Calculated properties

t-phase (P42/nmc) HfO2 with W dopants on 12.5% and compensating vacancies on 6.25% of the cation sublattice, stress-free, one quasi-random Hf26W4O64 cell by HSE06 on r2SCAN+rVV10 geometries (remark: not checked against measurements; the tetragonal cell is distorted, and is tetragonal only on average) => offset of the highest occupied level from that of the polar Pca2_1 phase, aligned at the anions -0.10 eV, E_CBM − E_CBM(polar Pca21 phase), aligned at the anions -0.37 eV
gas-phase reaction BiH2Et → BiH + C2H6 by transition-state theory on ωB97M(2)//PBE0-D3(BJ) (remark: not checked against measurements; a structure keeps a stray imaginary mode; the products need a change of spin) => lg(k∞/s⁻¹) at T = 200 °C -2.9, lg(k∞/s⁻¹) at T = 300 °C -0.1, lg(k∞/s⁻¹) at T = 400 °C 2.0
gas-phase reaction La(hfac)3 + H2O → La(OH)(hfac)2 + Hhfac, hfac: hexafluoroacetylacetonato by ωB97M-V//PBE0-D3(BJ) (remark: not checked against measurements) => ΔH_298K for the reaction 95.7 kJ mol⁻¹, G(products) − G(reactants) at 298 K and 1 bar 80 kJ mol⁻¹, G(products) − G(reactants) at 500 K and 1 bar 66 kJ mol⁻¹, G(products) − G(reactants) at 700 K and 1 bar 52 kJ mol⁻¹
W at the Σ5 (210)[001] symmetric tilt grain boundary in fcc Rh, substituting for Rh, 6.19 solute atoms per nm² by PBEsol + Landauer transport (remark: the same calculation in r2SCAN missed its lab check on pure metals' clean boundaries; may not be converged) => increase in resistance-area product over the clean boundary 0.447 fΩ m², areal resistance 0.765 fΩ m², average electron reflection coefficient 64.2 %, specific Landauer conductance (per unit area) 0.8389 ×10¹⁵ S/m²
sixth intermediate in the aqueous cleavage of the Si-N bond of Si(OSiH3)(NH2)2-NHSiH3 (a cluster model of silicon oxynitride) by water (helped by H3PO4), 3 further explicit waters, etchant at 1 mol/L, associative path; at this point: adduct by ωB97M-V/SMD//B3LYP-D4 => Wiberg bond order between the central Si and the leaving N 0.56, IAO charge on the central Si atom 1.81 e, partial charge on the leaving nitrogen from intrinsic atomic orbital analysis -0.98 e
unpassivated, adsorbate-free Ge(001) surface, 2×1, reaction Si2H6(g) → Si2H5* + H* (dissociative adsorption) at the two atoms of one dimer (bare Ge and bare Ge), 2.56 nm² cell by transition-state theory on r2SCAN+rVV10 (remark: this method missed its lab check on barriers) => log10 r (r in s⁻¹ per free site), from the gas phase at 1 Torr and 300 °C 1.8, log10 r (r in s⁻¹ per free site), from the gas phase at 1 Torr and 400 °C 1.7, log10 r (r in s⁻¹ per free site), from the gas phase at 1 Torr and 500 °C 1.7, log10[k(300 °C)/s⁻¹], starting from the adsorbed state 8.3, log10[k(400 °C)/s⁻¹], starting from the adsorbed state 8.9, log10[k(500 °C)/s⁻¹], starting from the adsorbed state 9.4
amorphous InGaZnO4, In atom (neighbours O at 2.10, 2.10, 2.12, 2.21, 2.29 and 2.40 Å; nearest metal Ga at 2.90 Å), defect-free, quenched sample 5 by HSE06 ΔSCF on r2SCAN geometries (remark: not checked against measurements; a learned potential made the glass) => In 3d BE shift vs. mean In BE of the defect-free film 0.00 eV
hydrogenated amorphous SiCN with 39 atomic percent hydrogen (simulated as Si36N22C28H54), reaction Si-N + H2O → Si-OH + H-N of one molecule with one Si-N bond, at one 1.75 Å bond picked for a low transition state, with the attacked Si bonded to 1 H and 3 N, and the leaving N to 3 Si at angles of 113° and 122° to the bond by r2SCAN on r2SCAN+rVV10 geometries (remark: barely checked against measurements; the glass is a bond-switching model; probably about 0.2 eV too low, to judge by coupled cluster on molecules; the highest of 2 saddles) => energy of the transition state with respect to the separated reactants (free molecule and glass) 0.68 eV, barrier height from the molecule's lowest-energy configuration adjacent to the bond 0.90 eV
amorphous oxide with a metal composition of In:Ga:Zn = 2:3:1, O atom (bonded to 2 In, 1 Ga and 1 Zn; 3.21 Å from the defect) at an O vacancy holding two H (charge +2; as one H on metal and a hydroxyl; the missing O was bonded to 1 In and 2 Ga; nearest metals Ga at 2.0 Å, In at 2.0 Å, Ga at 2.5 Å, Zn at 3.5 Å and Ga at 3.5 Å) by r²SCAN (remark: not checked against measurements; a learned potential made the glass; without the cell's charged background, about 0.2 eV higher per unit of positive charge; with the core hole its sign may differ) => O 1s binding energy shift without final-state effects, relative to the O average in the defect-free film 0.53 eV, O 1s binding energy shift without final-state effects, relative to the same atom in the absence of the defect -0.02 eV
the reaction cyclo[CH(SiH3)CHCHCHCH]* → (Cp)* + SiH3* on Si-terminated C54-TiSi2(111) by r2SCAN+rVV10//rev-vdW-DF2 (remark: the same calculation in rev-vdW-DF2 missed its lab check) => intrinsic activation energy of the surface step, from the adsorbed reactant 0.38 eV, apparent activation energy relative to the gas-phase reactant -0.29 eV
the reaction Hf(NH2)Cl3* → Hf(NH2)Cl2* + Cl* on Hf/N-terminated HfN(100) by rev-vdW-DF2 (remark: this method puts whole depositions too far uphill; the program warned about an electronic state) => ΔE_r (each adsorbed species calculated separately) 0.86 eV
cadmium–rhenium neutral-atom pair in isolation, lowest electronic state found, classical scattering by the repulsive part of the potential, by centre-of-mass energy by scalar-relativistic LDA (remark: not checked against measurements) => diffusion cross section at 100 eV 5.34 Å², diffusion cross section at 300 eV 3.46 Å², diffusion cross section at 1000 eV 2.03 Å², diffusion cross section at 3000 eV 1.15 Å²
the second transition state in the aqueous cleavage of the Si-N bond of Si(NHSiH3)2F-NHSiH3 (a cluster model of silicon nitride) by water (helped by HF), 3 further explicit waters, etchant at 1 mol/L, associative path; at this point: 2 H transfers by B3LYP-D4/C-PCM => Si–N distance to the leaving group 1.734 Å, magnitude of the imaginary frequency ν‡ 560 cm⁻¹
V_Zr center (V = vanadium) in free-standing monolayer ZrSe2 (1T polytype) by r2SCAN+rVV10 + spin-orbit coupling (remark: depends on the cell's size; such values missed their lab check) => (1+/2+) defect level above the top of the valence band -0.81 eV, (1+/2+) defect level below the bottom of the conduction band 1.50 eV, absolute (+2/+1) transition level (vacuum level = 0) -6.65 eV, (0/1+) defect level above the top of the valence band -0.39 eV, (0/1+) defect level below the bottom of the conduction band 1.08 eV, absolute (+1/0) transition level (vacuum level = 0) -6.22 eV
an isolated pair of neutral Al and Pt atoms, lowest electronic state found, relative to the separate atoms by scalar-relativistic ωB97M-V (remark: not checked against measurements) => interaction energy at a separation of 0.25 Å 9509.6 eV, interaction energy at a separation of 0.3 Å 6081.8 eV, interaction energy at a separation of 0.35 Å 4089.5 eV, interaction energy at a separation of 0.4 Å 2853.0 eV, interaction energy at a separation of 0.45 Å 2033.3 eV, interaction energy at a separation of 0.5 Å 1472.4 eV
NbC (space group Fm-3m, cubic), decohesion between adjacent (110) planes, cut between atomic planes 1.58 Å apart, with Nb and C outermost on both sides by PBEsol on rescaled r2SCAN geometries (remark: not checked against measurements; may be of another magnetic state) => sum of the unrelaxed surface energies of the two cleavage faces (γ_1 + γ_2) 7.66 J/m², maximum traction under rigid separation (estimated at the r2SCAN peak-traction opening) 50.6 GPa